Calculated properties

LiSmO2 (space group P21/c, monoclinic) / r2SCAN / electronic permittivity 4.04 / ionic permittivity 13.5 / refractive index 2.01 / birefringence 0.022 / reflectance below the gap 0.113 / electronic polarisability 5.67 Å³ per formula unit
Sr2P2Se6 (space group P21/c, monoclinic) / HSE06 / electronic permittivity 5.57 / refractive index 2.36 / birefringence 0.053 / reflectance below the gap 0.164 / electronic polarisability 38.4 Å³ per formula unit
La3WO6(BO3) (space group P63, hexagonal) / HSE06 / electronic permittivity 3.94 / refractive index 1.99 / birefringence 0.023 / reflectance below the gap 0.109 / electronic polarisability 22.5 Å³ per formula unit
Hf2Se3S3 (space group Pm, monoclinic) / HSE06 / electronic permittivity 7.18 / refractive index 2.68 / birefringence 0.584 / reflectance below the gap 0.208 / electronic polarisability 28.8 Å³ per formula unit
Lu2Ge2O7 (space group C2/m) / HSE06 / electronic permittivity 3.17 / refractive index 1.78 / birefringence 0.037 / reflectance below the gap 0.079 / electronic polarisability 15.0 Å³ per formula unit
CuAsF6 (space group Fm-3m) / HSE06 / electronic permittivity 3.08 / refractive index 1.76 / birefringence 0.000 / reflectance below the gap 0.075 / electronic polarisability 11.5 Å³ per formula unit
Li3Ni2SbO6 (space group C2/m, monoclinic) / HSE06 / electronic permittivity 3.63 / refractive index 1.91 / birefringence 0.191 / reflectance below the gap 0.097 / electronic polarisability 12.5 Å³ per formula unit
Ag3AuS2 (space group R32) / HSE06 / electronic permittivity 6.51 / refractive index 2.55 / birefringence 0.125 / reflectance below the gap 0.191 / electronic polarisability 22.0 Å³ per formula unit
SrCuScSeS2 (space group Cmcm, orthorhombic) / HSE06 / electronic permittivity 6.34 / refractive index 2.52 / birefringence 0.276 / reflectance below the gap 0.186 / electronic polarisability 19.5 Å³ per formula unit
TiSn2O6 (space group P42/mnm) / r2SCAN / electronic permittivity 4.89 / ionic permittivity 18.4 / refractive index 2.21 / birefringence 0.138 / reflectance below the gap 0.142 / electronic polarisability 14.0 Å³ per formula unit
TiGeO4 (space group Cmmm, orthorhombic) / r2SCAN / electronic permittivity 5.38 / ionic permittivity 50.7 / refractive index 2.32 / birefringence 0.267 / reflectance below the gap 0.158 / electronic polarisability 8.40 Å³ per formula unit
Ba4FeRuO8 (space group Cmmm) / HSE06 / electronic permittivity 4.96 / refractive index 2.23 / birefringence 0.098 / reflectance below the gap 0.145 / electronic polarisability 29.4 Å³ per formula unit
Bi2TeS2 (space group R-3m, rhombohedral) / HSE06 / electronic permittivity 14.8 / refractive index 3.84 / birefringence 1.162 / reflectance below the gap 0.345 / electronic polarisability 28.4 Å³ per formula unit
C7H6N4Zn (space group C2/c, monoclinic) / r2SCAN and r2SCAN+rVV10 / electronic permittivity 2.53 / ionic permittivity 0.45 / refractive index 1.59 / birefringence 0.148 / reflectance below the gap 0.052 / electronic polarisability 17.0 Å³ per formula unit
InV2O6 (space group P-1) / HSE06 / electronic permittivity 5.36 / refractive index 2.31 / birefringence 0.299 / reflectance below the gap 0.157 / electronic polarisability 14.6 Å³ per formula unit
Ag2CuPSe4 (space group I-4, tetragonal) / HSE06 / electronic permittivity 8.04 / refractive index 2.83 / birefringence 0.004 / reflectance below the gap 0.229 / electronic polarisability 31.2 Å³ per formula unit